First-principles data

compound  space group  system  method  remark  result
cubic CaTa2O6  -  (1 1 1) face  r2SCAN  -  ionization potential 7.2 eV
thiospinel ZnCr2S4  -  -  r2SCAN  -  formation energy -1.1 eV/atom
Li3Ta6W2Ir8Al5Sn3  R3m  -  r2SCAN  -  bulk modulus 200 GPa
beta-Y2Si2O7  C2/m  -  HSE06  -  formation energy -3.4 eV/atom
Ti4Co7Si4  R3m  -  r2SCAN  the magnetic order is undecided  largest atomic moment 1.16 μB; magnetisation 0.32 T; size of the spin polarisation at Fermi level 100 %; lead of parallel spins over the best other order 0.0 meV per magnetic atom
L10 VRh  -  -  r2SCAN  -  formation energy -0.4 eV/atom
RaWS4  P4/nbm  -  r2SCAN  -  formation energy -1.2 eV/atom
Cu2SiTeSe2  Cc  (1 3 -3) face  r2SCAN+rVV10  may be polar  surface energy 0.5 J/m2
BeGeN2  Pmc2_1  -  HSE06  -  volume 9 Å³/atom
Dy4Mg7Ge6  C2/m  (3 1 -4) face  r2SCAN  -  surface energy 0.9 J/m2
Na2AgMoCl6  P-31c  -  r2SCAN+rVV10  -  formation energy -1.5 eV/atom
CuPtO2  Pmmm  -  r2SCAN  -  density 10.13 g/cm³; energy above competing phases 62 meV/atom; cohesive energy 4.42 eV/atom; states at Fermi level 0.35 per eV per atom
CsNbF6  R-3  -  r2SCAN  -  magnetic moment 0.0 μB/atom
TaSe2  Ama2  -  r2SCAN+rVV10  -  barrier to sliding 0.27 meV/Å²; barrier to sliding, at the harder gap if there are two 0.27 meV/Å²
AcNi2As2  P4/nmm  -  r2SCAN  -  formation energy -0.9 eV/atom
BaCu4O4  P4/nbm  -  r2SCAN  the magnetic order is undecided  largest atomic moment 0.37 μB; magnetisation 0.18 T; size of the spin polarisation at Fermi level 95 %; lead of parallel spins over the best other order 0.0 meV per magnetic atom